Calculated properties

GaInCdSe2Te2 in #5, uniaxial [001] strain of -2.4% by PBEsol (remark: without LO-TO splitting) -> highest phonon wavenumber at q = 0 (without LO–TO splitting) 234 cm^-1
gamma-TiCu in P4/nmm, -1.5% biaxial strain in the (110) plane by SevenNet-l3i5 (machine-learned potential) -> lowest zone-center optical phonon frequency (negative if imaginary) 147.2 cm^-1
MgSnAs2 in Pna21 by PBEsol (remark: without LO-TO splitting) -> highest phonon wavenumber at q = 0 (without LO–TO splitting) 285 cm^-1
Zn4Be2S2TeSe3 in #5 by r2SCAN -> V/N 21 Å³ per atom
Al2Ba2Se5 in #164 by optB88-vdW -> C33 81.85 GPa, C44 26.60 GPa, Poisson's ratio νH in the Hill approximation 0.409
BaCdAl in I4/mmm by HSE06 -> E_f -0.2 eV per atom
TiLaC in #59 by PBEsol (remark: doubtful) -> direction-averaged Drude plasma frequency 3.120 eV
ZrHfN2O in #107, [110] axis strained by +1.5%, remaining dimensions unchanged by DD-r²SCANH -> calculated Eg (direct) 3.583 eV
AlNiP in #216 by r2SCAN -> dimensionless electron–phonon coupling λel-ph 0.152, electron mean free path λ (300 K) 16.55 nm
PtMn2Ge in #123 by SevenNet-0 (machine-learned potential) -> V/N 15 Å³ per atom
TlNaSe2 in #166 by revTPSS (remark: doubtful: it includes the strain energy of another functional's geometry) -> E_f -0.6 eV per atom
RbCsTeF6 in #143, under biaxial strain of +1% in the (0001) plane by r2SCAN (remark: without LO-TO splitting) -> highest phonon wavenumber at q = 0 (without LO–TO splitting) 523 cm^-1
CoCr2 in #227, under biaxial strain of -1.5% in the (111) plane by PBEsol (remark: doubtful: the average over energy may be far from the value at the Fermi level itself, and can even change the other way) -> density of electronic states g(E) within roughly 0.2 eV on either side of the Fermi level 1.055 states/eV per atom
Co4S3OCl4 in #156, fixed Ir4S3OCl4 cell by r²SCAN+rVV10 (remark: doubtful) -> lowest zone-center optical phonon frequency (negative if imaginary) -114.1 cm^-1
vanadium dioxyfluoride in #74, fixed TaO2F cell by HSE06 -> calculated Eg (direct) 1.115 eV
AuCs4HCl2 in #10, uniaxial [010] strain of +0.5% by PBEsol (remark: without LO-TO splitting) -> highest phonon wavenumber at q = 0 (without LO–TO splitting) 415 cm^-1
potassium hexahydridosilicate in #225 by r²SCAN0 -> calculated band gap 4.1 eV
MgB in #166 by rev-vdW-DF2 -> density of electronic states g(E) within roughly 0.2 eV on either side of the Fermi level 0.225 states/eV per atom, average Fermi velocity 7.621 10⁵ m/s
CuPtSc in #107 by SCAN (remark: doubtful: it includes the strain energy of another functional's geometry) -> E_f -0.9 eV per atom
GaAlInB2N5 in Cm, -2.4% biaxial strain in the (001) plane, other dimensions held by PBEsol -> strain-induced change in total energy 18.70 meV/atom, average in-plane stress (tensile positive) -14.01 GPa
ScNiPdIn in F-43m by r²SCAN+rVV10 -> V/N 16 Å³ per atom
CdSr2O3 in #164 by LDA -> V/N 15 Å³ per atom
MoTiS3Se in #156, uniaxial [11-20] strain of +2.25% by LDA -> density of electronic states g(E) within roughly 0.2 eV on either side of the Fermi level 0.387 states/eV per atom
ZnTe in R3m by DSH -> calculated band gap 2.7 eV [experiment: ZnTe (sphalerite, F-43m): band gap 2.25 eV (at Γ)]